DFT results

| Crystal | Symmetry | Case | Functional | Result |
|---|---|---|---|---|
| Zn6SeSTe4 | I222 | -2.4% biaxial strain in the (010) plane, other dimensions held | r2SCAN+rVV10 | E(ε) − E(0) 13.42 meV atom⁻¹; mean in-plane stress σ∥ (positive = tensile) -4.075 GPa |
| NaCaLaF6 | P3, No. 143 | -2% biaxial strain in the (0001) plane | r2SCAN | E(ε) − E(0) 4.314 meV atom⁻¹; mean in-plane stress σ∥ (positive = tensile) -2.651 GPa |
| SnCd4Se5 | I-4, No. 82 | +3% biaxial strain in the (001) plane | SG4 | E(ε) − E(0) 4.340 meV atom⁻¹; mean in-plane stress σ∥ (positive = tensile) 0.795 GPa |
| monoclinic tungstic oxide | P21/c, No. 14 | -3% uniaxial strain along [100] | r2SCAN | E(ε) − E(0) 1.177 meV atom⁻¹; σ_uniaxial (tensile > 0) -2.748 GPa |
| rock-salt zinc(II) oxide | - | +1% uniaxial strain along [001], other dimensions held | TPSS | E(ε) − E(0) 0.015 meV atom⁻¹; σ_uniaxial (tensile > 0) 2.517 GPa |
| Ba2ZrTiO6 | Fm-3m, No. 225 | +0.75% uniaxial strain along [111] | MACE-MPA-0 (machine-learned potential) | E(ε) − E(0) 0.564 meV atom⁻¹; σ_uniaxial (tensile > 0) 1.682 GPa |
| silicon monophosphide (SiP) | P-3m1, No. 164 | +2% biaxial strain in the (0001) plane, other dimensions held | rev-vdW-DF2 | E(ε) − E(0) 9.923 meV atom⁻¹; mean in-plane stress σ∥ (positive = tensile) 3.734 GPa |
| chalcostibite CuSbS2 | Pnma | +0.5% uniaxial strain along [001] | r2SCAN+rVV10 | E(ε) − E(0) 0.099 meV atom⁻¹; σ_uniaxial (tensile > 0) 0.306 GPa |
| lonsdaleite elemental silicon | - | +0.5% uniaxial strain along [0001] | LDA | E(ε) − E(0) 0.314 meV atom⁻¹; σ_uniaxial (tensile > 0) 1.024 GPa |
| CaSb2SnO6 | R3, No. 146 | +2.25% shear strain between [1-100] and [0001] | PBEsol | E(ε) − E(0) 0.507 meV atom⁻¹; shear stress component 0.453 GPa |
| MgZnS2 | P-4m2, No. 115 | +1% biaxial strain in the (001) plane | PET-OMat-S (machine-learned potential) | E(ε) − E(0) 0.945 meV atom⁻¹; mean in-plane stress σ∥ (positive = tensile) 0.699 GPa |
| TiSnPtS6 | R3 | -2.4% biaxial strain in the (0001) plane | rVV10 | E(ε) − E(0) 10.39 meV atom⁻¹; mean in-plane stress σ∥ (positive = tensile) -3.306 GPa |
| Ga3AlAs2Sb2 | P3m1, No. 156 | -3% biaxial strain in the (11-20) plane | LDA | E(ε) − E(0) 18.39 meV atom⁻¹; mean in-plane stress σ∥ (positive = tensile) -4.016 GPa |
| In2Al3N5 | R-3m | +1% uniaxial strain along [11-20] | PBEsol | E(ε) − E(0) 1.053 meV atom⁻¹; σ_uniaxial (tensile > 0) 3.500 GPa |
| MgZrIrIn | F-43m | -3% uniaxial strain along [110] | MS2 | E(ε) − E(0) 7.066 meV atom⁻¹; σ_uniaxial (tensile > 0) -4.104 GPa |
| YLuV2Se8 | I-4, No. 82 | +0.75% biaxial strain in the (001) plane | PBEsol | E(ε) − E(0) 0.776 meV atom⁻¹; mean in-plane stress σ∥ (positive = tensile) 0.694 GPa |